{"compound": "o-hafnia", "space_group": "Pca21, No. 29", "system": "(Ti_{Hf}–O_{i}) defect complex, lowest-energy configuration for each charge state", "method": "HSE06 hybrid DFT", "remark": "not checked against measurements", "relaxation volume (charge 0) [Å³]": 4.1, "slope of the formation energy with tensile biaxial strain in the (001) plane (charge 0) [meV/%]": -16, "slope of the formation energy with tensile strain under uniaxial stress along [100] (charge 0) [meV/%]": -39}
{"compound": "3C-silicon carbide", "system": "Zn_{Si}, lowest-energy configuration for each charge state", "method": "HSE06 hybrid DFT", "remark": "not checked against measurements", "relaxation volume (charge -1, Fermi level at the valence band top) [Å³]": 5.6, "relaxation volume (charge -1, Fermi level at the conduction band bottom) [Å³]": 6.0, "slope of the formation energy with tensile biaxial strain in the (001) plane (charge -1, Fermi level at the valence band top) [meV/%]": -107, "slope of the formation energy with tensile strain under uniaxial stress along [110] (charge -1, Fermi level at the valence band top, minimum over orientations) [meV/%]": -78, "slope of the formation energy with tensile strain under uniaxial stress along [110] (charge -1, Fermi level at the valence band top, maximum over orientations) [meV/%]": -36}
{"compound": "PtSi", "space_group": "Pnma", "system": "interstitial P", "method": "DFT (PBEsol)", "remark": "the crystal distorts easily, so it may depend on the cell; another form has nearly the same energy", "relaxation volume (192-site supercell) [Å³]": 22.3, "distance from the defect atom to the nearest Si atom [Å]": 2.13, "Bader charge of the P defect atom [e]": -0.85}
{"compound": "fcc cobalt", "system": "Fe_{Co}", "method": "RPBE", "remark": "this method missed its lab check", "relaxation volume [Å³]": 1.1, "slope of the formation energy with tensile biaxial strain in the (111) plane [meV/%]": -18, "slope of the formation energy with tensile strain under uniaxial stress along [100] [meV/%]": -3}